DFT results

1. AlGa2BP4 (space group R3m), -0.75% (11-20) biaxial strain: DFT (r2SCAN) (remark: doubtful) average high-frequency dielectric constant 9.057, orientationally averaged refractive index in the long-wavelength limit 3.010